DFT results

In the lab, SiC (F-43m) shows a longitudinal speed of sound of 11.2 km/s (cubic) and a Debye temperature of 1200 K (3C, quoted as acoustic-phonon Debye temperature, approximate). In the lab, SiC (phase not stated) shows a transverse speed of sound of 7640 m/s (ceramic, density 3.1 g/cm3, acoustic microscopy pulse echo). At the MACE-MPA-0 (machine-learned potential) level, 3C-silicon carbide (F-43m) shows a polycrystalline longitudinal sound velocity of 11.66 km/s, an isotropic aggregate VS of 7.099 km/s and a Debye temperature derived from elastic moduli of 1064 K.
At the MACE-MPA-0+D3(BJ) (machine-learned potential) level, GaAl2PSbAs (P1) shows a polycrystalline longitudinal sound velocity of 5.494 km/s, an isotropic aggregate VS of 2.902 km/s and a Debye temperature derived from elastic moduli of 337.3 K.
According to r2SCAN+D3(BJ), Na7LiSe4 (P-43m) has a polycrystalline longitudinal sound velocity of 4.309 km/s, an isotropic aggregate VS of 2.456 km/s and a Debye temperature derived from elastic moduli of 280.3 K.
Experiment gives Pd (Fm-3m) a longitudinal speed of sound of 4.599 km/s (298 K, quasi-isotropic), a transverse speed of sound of 1900 m/s (fcc) and a Debye temperature of 275 K (fcc, 298 K, calorimetric). According to MACE-MPA-0 (machine-learned potential), Pd (Fm-3m) has a polycrystalline longitudinal sound velocity of 4.215 km/s, an isotropic aggregate VS of 2.016 km/s and a Debye temperature derived from elastic moduli of 270.6 K.
As measured, Si (Fd-3m) has a longitudinal speed of sound of 9.04 km/s, a transverse speed of sound of 5.34 km/s and a Debye temperature of 625 K (approximate value). According to DFT (PBEsol), silicon-I has a polycrystalline longitudinal sound velocity of 8.696 km/s, an isotropic aggregate VS of 5.139 km/s and a Debye temperature derived from elastic moduli of 623.2 K.
At the PET-OMat-S (machine-learned potential) level, intermetallic TaAl12 (Im-3) shows a polycrystalline longitudinal sound velocity of 5.910 km/s, an isotropic aggregate VS of 3.071 km/s and a Debye temperature derived from elastic moduli of 395.4 K.
At the GFN1-xTB (tight binding) level, Al4AsP3 (P-43m) shows a polycrystalline longitudinal sound velocity of 6.615 km/s, an isotropic aggregate VS of 3.633 km/s and a Debye temperature derived from elastic moduli of 434.2 K.
According to r2SCAN meta-GGA, Th2SiGeO8 (I-4m2) has a polycrystalline longitudinal sound velocity of 6.019 km/s, an isotropic aggregate VS of 2.892 km/s and a Debye temperature derived from elastic moduli of 402.2 K.
At the DFT (PBEsol) level, magnesium cadmium zinc oxide (MgCdZn2O4) (Amm2) shows a polycrystalline longitudinal sound velocity of 5.402 km/s, an isotropic aggregate VS of 2.305 km/s and a Debye temperature derived from elastic moduli of 326.7 K.
At the DFT (PBE) level, Ga4Sb3As (P-43m) shows a polycrystalline longitudinal sound velocity of 4.128 km/s, an isotropic aggregate VS of 2.428 km/s and a Debye temperature derived from elastic moduli of 262.6 K.
According to DFT (PBEsol), Si3Ge3N8 (C2) has a polycrystalline longitudinal sound velocity of 9.113 km/s, an isotropic aggregate VS of 5.089 km/s and a Debye temperature derived from elastic moduli of 772.2 K.
According to PBE+D3(BJ), Sn4AsP3 (Pm-3m) has a polycrystalline longitudinal sound velocity of 4.710 km/s, an isotropic aggregate VS of 2.660 km/s and a Debye temperature derived from elastic moduli of 314.0 K.